Simulation summary

Task: estimate the r2SCAN+SOC result for hole carriers in orthorhombic Ir2NbSb2Sc (No. 31) (remark: The undoped crystal's own electrons and holes change the coefficient by 10 μV/K or more up to 10¹⁸ per cm³ at 600 K and up to 10¹⁹ at 900 K, and the second set's often at heavier doping and lower temperature too. Those values, of which some even have their sign reversed, hang on the gap, and on giving electrons and holes the same relaxation time. HSE06 gives these bands a gap of 0.94 eV).
Answer: Seebeck coefficient α for a doping density of 1e+18/cm³ at 600 K 392 μV K⁻¹, Seebeck coefficient α for a doping density of 1e+19/cm³ at 600 K 380 μV K⁻¹, Seebeck coefficient α for a doping density of 1e+20/cm³ at 600 K 190 μV K⁻¹ and Seebeck coefficient α for a doping density of 1e+21/cm³ at 600 K 56 μV K⁻¹

Task: estimate the r2SCAN+SOC result for n-type carriers in rhombohedral Hg5SSe4 (No. 160) (remark: The undoped crystal's own electrons and holes change the coefficient by 10 μV/K or more up to 10¹⁸ per cm³ at 300 K, up to 10¹⁹ at 600 K and up to 10¹⁹ at 900 K, and the second set's often at heavier doping and lower temperature too. Those values hang on the overlap, and on giving electrons and holes the same relaxation time. r2SCAN can close a real gap. HSE06 gives these bands no gap).
Answer: Seebeck coefficient α for a doping density of 1e+18/cm³ at 600 K -70 μV K⁻¹, Seebeck coefficient α for a doping density of 1e+19/cm³ at 600 K -87 μV K⁻¹ and Seebeck coefficient α for a doping density of 1e+20/cm³ at 600 K -46 μV K⁻¹

Task: estimate the r2SCAN+SOC result for electrons in TlPt2S3 (P-3m1) (remark: The undoped crystal's own electrons and holes change the coefficient by 10 μV/K or more up to 10¹⁸ per cm³ at 900 K, and the second set's often at heavier doping and lower temperature too. Those values hang on the gap, and on giving electrons and holes the same relaxation time. r2SCAN usually makes a gap too narrow. HSE06 gives these bands a gap of 1.51 eV).
Answer: Seebeck coefficient α for a doping density of 1e+18/cm³ at 600 K -693 μV K⁻¹, Seebeck coefficient α for a doping density of 1e+19/cm³ at 600 K -495 μV K⁻¹, Seebeck coefficient α for a doping density of 1e+20/cm³ at 600 K -300 μV K⁻¹ and Seebeck coefficient α for a doping density of 1e+21/cm³ at 600 K -119 μV K⁻¹

Q: What does r2SCAN+SOC give for electrons in Ca5Ga6O14 (Cmc21)?
A: The Seebeck coefficient α for a doping density of 1e+18/cm³ at 600 K is -464 μV K⁻¹, the Seebeck coefficient α for a doping density of 1e+19/cm³ at 600 K is -270 μV K⁻¹ and the Seebeck coefficient α for a doping density of 1e+20/cm³ at 600 K is -105 μV K⁻¹.

Q: What does r2SCAN+SOC give for electrons in TaSbF10 (P-1)?
A: The Seebeck coefficient α for a doping density of 1e+18/cm³ at 600 K is -624 μV K⁻¹, the Seebeck coefficient α for a doping density of 1e+19/cm³ at 600 K is -426 μV K⁻¹, the Seebeck coefficient α for a doping density of 1e+20/cm³ at 600 K is -233 μV K⁻¹ and the Seebeck coefficient α for a doping density of 1e+21/cm³ at 600 K is -70 μV K⁻¹.

Task: estimate the r2SCAN+SOC result for hole carriers in rhombohedral HgP2 (No. 160) (remark: The undoped crystal's own electrons and holes change the coefficient by 10 μV/K or more up to 10¹⁸ per cm³ at 600 K and up to 10¹⁹ at 900 K, and the second set's often at heavier doping and lower temperature too. Those values, of which some even have their sign reversed, hang on the gap, and on giving electrons and holes the same relaxation time. r2SCAN usually makes a gap too narrow. HSE06 gives these bands a gap of 0.66 eV).
Answer: Seebeck coefficient α for a doping density of 1e+18/cm³ at 600 K 448 μV K⁻¹, Seebeck coefficient α for a doping density of 1e+19/cm³ at 600 K 583 μV K⁻¹, Seebeck coefficient α for a doping density of 1e+20/cm³ at 600 K 389 μV K⁻¹ and Seebeck coefficient α for a doping density of 1e+21/cm³ at 600 K 190 μV K⁻¹

Task: estimate the HSE06+SOC result for electrons in Cs2In3 (I4/mmm).
Answer: Seebeck coefficient α for a doping density of 1e+18/cm³ at 600 K -160 μV K⁻¹, Seebeck coefficient α for a doping density of 1e+19/cm³ at 600 K -186 μV K⁻¹, Seebeck coefficient α for a doping density of 1e+20/cm³ at 600 K -97 μV K⁻¹ and Seebeck coefficient α for a doping density of 1e+21/cm³ at 600 K -46 μV K⁻¹

Task: estimate the r2SCAN+SOC result for hole carriers in tetragonal BeMgSe2 (No. 122).
Answer: Seebeck coefficient α for a doping density of 1e+18/cm³ at 600 K 652 μV K⁻¹, Seebeck coefficient α for a doping density of 1e+19/cm³ at 600 K 454 μV K⁻¹, Seebeck coefficient α for a doping density of 1e+20/cm³ at 600 K 265 μV K⁻¹ and Seebeck coefficient α for a doping density of 1e+21/cm³ at 600 K 112 μV K⁻¹

Q: What does r2SCAN+SOC give for n-type carriers in tetragonal AlIn2P3 (No. 119)?
A: The Seebeck coefficient α for a doping density of 1e+18/cm³ at 600 K is -475 μV K⁻¹, the Seebeck coefficient α for a doping density of 1e+19/cm³ at 600 K is -300 μV K⁻¹, the Seebeck coefficient α for a doping density of 1e+20/cm³ at 600 K is -175 μV K⁻¹ and the Seebeck coefficient α for a doping density of 1e+21/cm³ at 600 K is -87 μV K⁻¹.

Task: estimate the HSE06+SOC result for n-type carriers in rhombohedral BiSe3Si (No. 148).
Answer: Seebeck coefficient α for a doping density of 1e+18/cm³ at 600 K -423 μV K⁻¹, Seebeck coefficient α for a doping density of 1e+19/cm³ at 600 K -237 μV K⁻¹, Seebeck coefficient α for a doping density of 1e+20/cm³ at 600 K -109 μV K⁻¹ and Seebeck coefficient α for a doping density of 1e+21/cm³ at 600 K -68 μV K⁻¹

Task: estimate the HSE06+SOC result for n-type carriers in monoclinic FO3VZn (No. 11).
Answer: Seebeck coefficient α for a doping density of 1e+18/cm³ at 600 K -805 μV K⁻¹, Seebeck coefficient α for a doping density of 1e+19/cm³ at 600 K -606 μV K⁻¹, Seebeck coefficient α for a doping density of 1e+20/cm³ at 600 K -409 μV K⁻¹ and Seebeck coefficient α for a doping density of 1e+21/cm³ at 600 K -222 μV K⁻¹

Task: estimate the r2SCAN+SOC result for hole carriers in rhombohedral KO2Tl (No. 166) (remark: The undoped crystal's own electrons and holes change the coefficient by 10 μV/K or more up to 10¹⁸ per cm³ at 900 K, and the second set's often at heavier doping and lower temperature too. Those values hang on the gap, and on giving electrons and holes the same relaxation time. r2SCAN usually makes a gap too narrow. HSE06 gives these bands a gap of 2.04 eV).
Answer: Seebeck coefficient α for a doping density of 1e+18/cm³ at 600 K 848 μV K⁻¹, Seebeck coefficient α for a doping density of 1e+19/cm³ at 600 K 649 μV K⁻¹, Seebeck coefficient α for a doping density of 1e+20/cm³ at 600 K 452 μV K⁻¹ and Seebeck coefficient α for a doping density of 1e+21/cm³ at 600 K 260 μV K⁻¹